DFT results

According to DFT-PBEsol, Cd2Hg2ZnS5 in I-4m2 (-1% biaxial strain in the (001) plane) has a minimum optical phonon frequency ω_min at the Γ point (imaginary modes negative) of 26.14 1/cm.

At the DFT-HSE06 level, Mg2Ge4S3Se3 in Cm shows a minimum optical phonon frequency ω_min at the Γ point (imaginary modes negative) of -54.98 1/cm.

According to DFT-r2SCAN, ordered Cd0.25Zn0.75S in P3m1, #156 has a minimum optical phonon frequency ω_min at the Γ point (imaginary modes negative) of 42.02 1/cm, an orientation-averaged phonon thermal conductivity at 300 K of 10.72 W/m·K, an in-plane (⊥ c) lattice thermal conductivity at 300 K of 12.08 W/m·K, a κL along the c axis at 300 K of 8.014 W/m·K and a direction-averaged lattice contribution to the thermal conductivity at 300 K with every element isotopically pure of 11.27 W/m·K.

At the rVV10 level, Bi3AsSe6 in R3m (+2% biaxial strain in the (0001) plane) shows a minimum optical phonon frequency ω_min at the Γ point (imaginary modes negative) of -36.53 1/cm.

According to rVV10, ordered TiS0.5Se1.5 in C2/m, #12 has a minimum optical phonon frequency ω_min at the Γ point (imaginary modes negative) of -55.66 1/cm.

At the rVV10 level, GdHBr2 in P63/mmc, #194 (in the unit cell of ErHBr2) shows a minimum optical phonon frequency ω_min at the Γ point (imaginary modes negative) of 21.70 1/cm.

At the PET-OMat-S (machine-learned potential) level, LaAl4AgS8 in R3m, #160 shows a minimum optical phonon frequency ω_min at the Γ point (imaginary modes negative) of 30.56 1/cm.

According to DFT-r2SCAN, Ge7C in Cm, #8 has a minimum optical phonon frequency ω_min at the Γ point (imaginary modes negative) of 58.96 1/cm.

At the DFT-r2SCAN level, CaCoMnGe2 in I-4m2 (+1% biaxial strain in the (001) plane) shows a minimum optical phonon frequency ω_min at the Γ point (imaginary modes negative) of -308.8 1/cm.

At the DFT-PBEsol level, RuZn2Ge in P63/mmc, #194 shows a minimum optical phonon frequency ω_min at the Γ point (imaginary modes negative) of 72.69 1/cm.

At the DFT-PBEsol level, CoAu2AgIn in P3m1, #156 shows a minimum optical phonon frequency ω_min at the Γ point (imaginary modes negative) of 63.64 1/cm.

At the PET-MAD-S 1.6+D3(BJ) (machine-learned potential) level, MoBr6 in P-31m, #162 (at 4.5 gigapascals) shows a minimum optical phonon frequency ω_min at the Γ point (imaginary modes negative) of 68.18 1/cm.

According to DFT-PBEsol, CuFeI4 in I-4, #82 (remark: not the ground state) has a minimum optical phonon frequency ω_min at the Γ point (imaginary modes negative) of 40.10 1/cm.

At the DFT-PBEsol level, Cd2Pb3S3Se2 in Imm2, #44 shows a minimum optical phonon frequency ω_min at the Γ point (imaginary modes negative) of -35.24 1/cm.

At the DFT-PBEsol level, Mg2Sc2MoWO8 in C2/m, #12 (under uniaxial strain of -1.5% in the [010] direction) (remark: not the ground state) shows a minimum optical phonon frequency ω_min at the Γ point (imaginary modes negative) of -369.2 1/cm.

According to PET-MAD-S 1.6 (machine-learned potential), Zn2Ge2P3Sb in C2, #5 (under uniaxial strain of -3.6% in the [010] direction, other dimensions fixed) has a minimum optical phonon frequency ω_min at the Γ point (imaginary modes negative) of 79.41 1/cm.

According to DFT-r2SCAN, Ag2TlPO4 in I-42m (on the lattice of Na2TlPO4) has a minimum optical phonon frequency ω_min at the Γ point (imaginary modes negative) of -45.31 1/cm.

According to MACE-MPA-0 (machine-learned potential), Ba2SnPbO6 in C2/m, #12 (under uniaxial strain of +1% in the [100] direction) has a minimum optical phonon frequency ω_min at the Γ point (imaginary modes negative) of 30.09 1/cm.

According to DFT-PBEsol, Cs4RbCuO2Te in P4/mmm, #123 (in the unit cell of Cs4RbCuO2Se) has a minimum optical phonon frequency ω_min at the Γ point (imaginary modes negative) of 26.31 1/cm.

At the DFT-PBEsol level, 2H-AgAlO2 (+1% equibiaxial strain in (0001)) shows a minimum optical phonon frequency ω_min at the Γ point (imaginary modes negative) of 48.57 1/cm, an orientation-averaged phonon thermal conductivity at 300 K of 37.06 W/m·K, an in-plane (⊥ c) lattice thermal conductivity at 300 K of 37.91 W/m·K, a κL along the c axis at 300 K of 35.35 W/m·K and a direction-averaged lattice contribution to the thermal conductivity at 300 K with every element isotopically pure of 37.49 W/m·K.

According to DFT-r2SCAN, CuSnAs2 in I-42d, #122 has a minimum optical phonon frequency ω_min at the Γ point (imaginary modes negative) of 69.68 1/cm.

According to DFT-r2SCAN, Sr3Ag2Sn2P4 in P-3m1 (on the lattice of Sr3Ag2Zn2P4) has a minimum optical phonon frequency ω_min at the Γ point (imaginary modes negative) of 31.15 1/cm.

At the DFT-HSE06 level, Y2Ni2Ga in Immm, #71 (+1.5% equibiaxial strain in (001)) shows a minimum optical phonon frequency ω_min at the Γ point (imaginary modes negative) of 118.1 1/cm.

According to DFT-r2SCAN, 4H-Ag in P63/mmc, #194 (+1% equibiaxial strain in (0001)) has a minimum optical phonon frequency ω_min at the Γ point (imaginary modes negative) of 51.25 1/cm.

At the r2SCAN+D3(BJ) level, ZrSe2 in R-3m, #166 shows a minimum optical phonon frequency ω_min at the Γ point (imaginary modes negative) of 20.43 1/cm.

According to DFT-r2SCAN, Zr3ScV4Ge4 in I4mm has a minimum optical phonon frequency ω_min at the Γ point (imaginary modes negative) of 119.7 1/cm.

According to PET-OMat-S (machine-learned potential), ordered ZnS0.6Te0.4 in C2, #5 has a minimum optical phonon frequency ω_min at the Γ point (imaginary modes negative) of 68.56 1/cm.

At the optB88-vdW level, antiperovskite Sc3InN (under uniaxial strain of -1.2% in the [110] direction) shows a minimum optical phonon frequency ω_min at the Γ point (imaginary modes negative) of 146.0 1/cm.

At the DFT-r2SCAN level, In4NP2Sb in P-4m2 shows a minimum optical phonon frequency ω_min at the Γ point (imaginary modes negative) of 38.30 1/cm.

At the r2SCAN+D4 level, CsNaPH in P3m1, #156 shows a minimum optical phonon frequency ω_min at the Γ point (imaginary modes negative) of 85.24 1/cm, an average electronic part of the relative permittivity of 4.206 and a zero-frequency electronic refractive index (directional average) of 2.051.

At the DFT-PBEsol level, Ba2SrWO6 in Fm-3m, #225 shows a minimum optical phonon frequency ω_min at the Γ point (imaginary modes negative) of -152.2 1/cm, an average electronic part of the relative permittivity of 4.507, a zero-frequency electronic refractive index (directional average) of 2.123 and an optical birefringence (extraordinary minus ordinary) of 0.000.

According to DFT-HSE06, TiCoSi in P-62m (+2.4% uniaxial strain along [11-20]) has a minimum optical phonon frequency ω_min at the Γ point (imaginary modes negative) of 76.34 1/cm.